Computed values

* alpha-Al2O3 in R-3c, Si on Al's site next to Zr on Al's site, charge -1, spin 1/2, about C1 symmetry, nucleus: Zr with 6 O at 2.10 to 2.23 Å, part of the defect and with the most spin: DD-PBE0 on HSE06 geometries (remark: not checked against measurements; this charge is never the stable one) CQ(⁹¹Zr) 28.7 MHz